Computed values

TbP (space group Fm-3m) by DFT (r2SCAN) → reflectivity (450 nm) 33 %, reflectivity (550 nm) 34 %, reflectivity (633 nm) 36 %, reflectivity (650 nm) 36 %
YMg₅Ir (space group Cmcm) by DFT (r2SCAN) → reflectivity (450 nm) 61 %, reflectivity (550 nm) 62 %, reflectivity (633 nm) 67 %, reflectivity (650 nm) 67 %
Ti₄Fe₇Ge₆ (space group Im3̄m) by DFT (r2SCAN) → reflectivity (450 nm) 49 %, reflectivity (550 nm) 50 %, reflectivity (633 nm) 52 %, reflectivity (650 nm) 52 %
Ta₅W₄Ru (space group P4/mmm) by DFT (r2SCAN) → reflectivity (450 nm) 51 %, reflectivity (550 nm) 53 %, reflectivity (633 nm) 58 %, reflectivity (650 nm) 59 %
Sr₂Mg₂Ag₁₅ (space group R3̄m) by DFT (r2SCAN) → reflectivity (450 nm) 83 %, reflectivity (550 nm) 87 %, reflectivity (633 nm) 89 %, reflectivity (650 nm) 89 %
LaMgZnIn₂ (space group I4̄m2) by DFT (r2SCAN) → reflectivity (450 nm) 55 %, reflectivity (550 nm) 56 %, reflectivity (633 nm) 53 %, reflectivity (650 nm) 53 %
La3Rh4Ga4 (space group I-43m) by DFT (r2SCAN) → reflectivity (450 nm) 50 %, reflectivity (550 nm) 49 %, reflectivity (633 nm) 45 %, reflectivity (650 nm) 46 %
PrAuSb₂ (space group P4/nmm) by r2SCAN+rVV10 → reflectivity (450 nm) 56 %, reflectivity (550 nm) 55 %, reflectivity (633 nm) 53 %, reflectivity (650 nm) 52 %
V₂PtN (space group R3̄m) by DFT (r2SCAN) → reflectivity (450 nm) 54 %, reflectivity (550 nm) 67 %, reflectivity (633 nm) 62 %, reflectivity (650 nm) 62 %
Ca₃MgAu₆Ge₄ (space group Imm2) by DFT (r2SCAN) → reflectivity (450 nm) 53 %, reflectivity (550 nm) 50 %, reflectivity (633 nm) 50 %, reflectivity (650 nm) 50 %
MgPdCuGe (space group F-43m) by DFT (r2SCAN) → reflectivity (450 nm) 52 %, reflectivity (550 nm) 47 %, reflectivity (633 nm) 39 %, reflectivity (650 nm) 37 %
YRhPdSi₂ (space group I4̄m2) by DFT (r2SCAN) → reflectivity (450 nm) 43 %, reflectivity (550 nm) 53 %, reflectivity (633 nm) 60 %, reflectivity (650 nm) 61 %